Crystal & Symmetry & System & Method & Remark & Formation energy [eV] \\
\hline
chalcopyrite cadmium germanium arsenide & I-42d & v_Cd^0 center, pure-element reservoirs, 32-atom supercell & r2SCAN+rVV10 & doubtful: it includes the strain energy of another functional's geometry & 2.38 \\
Cr2O7V2 & C2/m & O_i^0 center, pure-element reservoirs, 33-atom supercell & GGA-PBE & - & -0.44 \\
Mg2O7Zn5 & R3m & Zn_Mg^0 center (site 1 of 2), pure-element reservoirs, 42-atom supercell & GGA-PBE & - & 2.31 \\
AlInPSb & R3m & v_P^0 center, pure-element reservoirs, 28-atom supercell & MACE-MPA-0+D3(BJ) (machine-learned potential) & - & 1.97 \\
CaF4Zn & I4_1/a & v_Ca^0 center, pure-element reservoirs, 24-atom supercell & GGA-PBE & - & 13.39 \\
Ag10Cu2SbSn3 & Pm & v_Ag^0 center (site 7 of 10), pure-element reservoirs, 32-atom supercell & r²SCAN & doubtful & 0.25 \\
Ge4Si3Sn & P3m1 & Si_Ge^0 center (site 5 of 8), pure-element reservoirs, 48-atom supercell & GGA-PBE & - & 0.01 \\
Ge3Sn & P-4m2 & v_Sn^0 center, 32-atom cell, Sn-rich growth conditions & PET-OMat-S (machine-learned potential) & - & 2.03 \\
InMnNi2 & Fm-3m & v_Mn^0 center, pure-element reservoirs, 32-atom supercell & SevenNet-0 (machine-learned potential) & - & 0.97 \\
Mo3ReTe8 & Pmm2 & Mo_Te^0 center (site 4 of 4), pure-element reservoirs, 24-atom supercell & SCAN & doubtful: it includes the strain energy of another functional's geometry & 4.28 \\
Ga3InSe4 & P3m1 & v_Ga^0 center (site 2 of 3), pure-element reservoirs, 32-atom supercell & MACE-MPA-0+D3(BJ) (machine-learned potential) & - & 1.97 \\
In3O6Sc & R3 & Sc_i^0 center, pure-element reservoirs, 30-atom supercell & RPBE & doubtful: it includes the strain energy of another functional's geometry & 0.93 \\
HfO2 & - & neutral Hf vacancy in a sheet, 36-atom cell, Hf-rich & GGA-PBE & - & 16.07 \\
As3B2Ga & Cm & As_Ga^0 center, pure-element reservoirs, 30-atom supercell & GGA-PBE & - & 1.96 \\
wurtzite aluminum arsenide & P6_3mc & Al_i^0 center, 48-atom cell, As-rich growth conditions & WC & doubtful: it includes the strain energy of another functional's geometry & 4.16 \\
GaAlN2 & Pmc21 & neutral Ga vacancy, 32-atom cell, from the pure elements & GGA-PBE & - & 7.06 \\
germanium carbide & P3m1 & v_Ge^0 center (site 4 of 5), 30-atom cell, C-rich growth conditions & GGA-PBEsol & - & 7.79 \\
IrLaSi3 & I4mm & v_Si^0 center (4-fold site), pure-element reservoirs, 25-atom supercell & r²SCAN & doubtful: it includes the strain energy of another functional's geometry & 2.07 \\
CdNa2Pb & F-43m & v_Cd^0 center, pure-element reservoirs, 32-atom supercell & PET-MAD-S 1.6 (machine-learned potential) & - & 0.55 \\
AlAsGa2Sb2 & Imm2 & Sb_Al^0 center, pure-element reservoirs, 30-atom supercell & PET-OMAD-S (machine-learned potential) & - & 1.54 \\
C3Nb2W2 & I4/mmm & O_i^0 center, pure-element reservoirs, 35-atom supercell & GGA-PBE & doubtful: it includes the strain energy of another functional's geometry & -2.21 \\
N3NbTa5 & Cm & Ta_i^0 center, pure-element reservoirs, 27-atom supercell & LAK & doubtful: it includes the strain energy of another functional's geometry & 10.79 \\
C2LaRu3 & P6/mmm & O_i^0 center, pure-element reservoirs, 36-atom supercell & GGA-PBE & - & 0.17 \\
TlAlF4 & I4/mcm & neutral Tl vacancy, 24-atom cell, from the pure elements & GGA-PBE & - & 3.37 \\
potassium phosphide & P6_3/mmc & v_K^0 center (11-fold site), 24-atom cell, K-rich growth conditions & DFT-LDA & - & 0.97 \\
SnGeSSe & R3m & neutral Sn vacancy, 28-atom cell, from the pure elements & DFT-LDA & doubtful: it relaxed to a cell whose proportions differ from the given one's by over 8% & 0.88 \\
iridium & - & Ir_i^0 center, pure-element reservoirs, 27-atom supercell & GFN1-xTB (tight binding) & - & 4.90 \\
In2Ga2AlAs5 & R3m & neutral Ga-on-In antisite (site 1 of 2), 40-atom cell, from the pure elements & MACE-MPA-0 (machine-learned potential) & - & -0.32 \\
HfN3Zr2 & P-3m1 & N_i^0 center, pure-element reservoirs, 24-atom supercell & AM05 & doubtful: it includes the strain energy of another functional's geometry & 2.78 \\
silica & C2 & v_Si^0 center (site 1 of 2), 36-atom cell, O-rich growth conditions & SevenNet-l3i5 (machine-learned potential) & - & 5.21 \\
MgO4Zn3 & P3m1 & v_Zn^0 center (site 2 of 3), pure-element reservoirs, 32-atom supercell & MACE-MPA-0 (machine-learned potential) & - & 4.52 \\
Al2PAs & R3m & neutral P-on-Al antisite (next to 3 As and 1 P), 28-atom cell, from the pure elements & DFT-LDA & doubtful: it includes the strain energy of another functional's geometry & 2.74 \\